Calculated properties

## Ba₃HfZr₂O₉ [P3̄m1, No. 164], +2.25% shear, axes [0001] and [112̄0]
MACE-MPA-0 (machine-learned potential) results
remark: without LO-TO splitting
top zone-centre optical mode: 747 cm⁻¹